DFT results

rSCAN predicts that KN<sub>3</sub> in R-3m, No. 166 has a calculated lowest direct band-gap energy E<sub>dir</sub> of 4.957 eV. LDA (VWN) predicts that Fe2InSi in P4/mmm (on the lattice of Fe2AlSi) has a DOS within ~0.2 eV of E<sub>F</sub> of 0.888 states/eV per atom, a mean magnitude of the group velocity on the Fermi surface of 2.350 10⁵ m/s, a spin polarization near E<sub>F</sub> of -27.79 % and a highest spin moment of any atom of 0.169 μB. WC gives CsCl-type PdIn (biaxially strained by +3% in the (111) plane) a DOS within ~0.2 eV of E<sub>F</sub> of 0.380 states/eV per atom. LDA predicts that ZrPt<sub>5</sub>Ag<sub>2</sub> in I4/mmm, No. 139 has a formation enthalpy of -0.54 eV per atom.